First-principles data

Crystal & Functional & Remark & Hole barrier [eV] \\
\hline
crystalline Ag3Cu on amorphous ZrO2 with 4.5 O/nm² between them & r²SCAN with HSE06 band edges & a learned potential made the glass; doubtful & 2.04 \\
ZrO$_2$ with a largely disordered MgNb overlayer, with 7 O/nm² at the interface & r²SCAN with HSE06 band edges & a learned potential made the glass; doubtful & 4.413 \\